DFT results

| compound | symmetry | theory | cell volume per atom [Å³ per atom] |
|---|---|---|---|
| IrRhI4Cl2 | C2, monoclinic | r²SCAN+rVV10 | 30.4 |
| AgCs2BAs2 | C2/m, monoclinic | r²SCAN | 35.4 |
| AgSbCl6 | R-3 | r²SCAN+rVV10 | 24.8 |
| ThOCl2 | P21/m | r²SCAN+rVV10 | 21.4 |
| BaTi2P2O | P4/mmm | r²SCAN | 19.0 |
| CrCs2Cl6 | Fm-3m, cubic | r²SCAN+rVV10 | 28.5 |
| Zn4KAsTe3 | P63mc, hexagonal | r²SCAN | 27.2 |
| AlYF6 | R-3, rhombohedral | r²SCAN | 14.6 |